Calculated properties

Compound	Space group	Case	Method	Result
ScSiS	P3m1, #156	wavelength: 633, thickness: 10	GGA-PBEsol	redness minus yellowness (a* − b*) 11
Ga2SbAs	Pmn21	start: r²SCAN, carriers: holes	G₀W₀@r2SCAN	mh* (G0W0, lightest direction) 0.09 m_e; maximum directional hole effective mass (G₀W₀) 1.07 m_e; assured hole density-of-states effective mass (G0W0) 0.24 m_e; hole Fermi-surface complexity factor from one-shot GW 1.3; assured G₀W₀ valence-band complexity factor 1.3